DSH gives KAlTe₂ (space group #122) a calculated direct gap Eg,dir of 3.565 eV. B3LYP+SOC gives NiHgF₆ (space group #148) a calculated direct gap Eg,dir of 3.501 eV. M06-HF gives ScNiAs (space group F-43m) a calculated direct gap Eg,dir of 4.943 eV. TASK gives ScAlO3 (space group R3c) a calculated direct gap Eg,dir of 6.036 eV. HSE06 hybrid DFT predicts that MgZn₄S₅ (space group #160) (with the lattice vectors of MgCd₄S₅) has a calculated direct gap Eg,dir of 2.487 eV. evGW@r²SCAN predicts that LiNa₂SbSeS₃ (space group #8) has a calculated direct gap Eg,dir of 3.990 eV. HSE06 hybrid DFT predicts that YHfNO₂ (space group #24) (with the lattice vectors of ScHfNO₂) has a calculated direct gap Eg,dir of 4.407 eV. r²SCAN+D4 predicts that Sr₂OPo (space group #129) has a calculated direct gap Eg,dir of 2.237 eV.